Simulation summary

Calculations on the (10-10) surface of Al2Cu (P-3m1) (9.8 Å film) with r2SCAN yield a work function of 4.0 eV.